DFT results

Formula & Case & Functional & Remark & Energy of reaction per attached molecule starting from the unfunctionalised substrate and the gas (negative if downhill) [eV] \\
\hline
bare Ag(111) & ordered monolayer of the sulfonic acid C10H5F17O3S (R-SO3H → RSO3* + ½ H2, R = 1H,1H,2H,2H-perfluorodecyl), 2.32 molecules per nm², 1 per cell & optB88-vdW on rev-vdW-DF2 geometries & not checked against measurements & -1.94 \\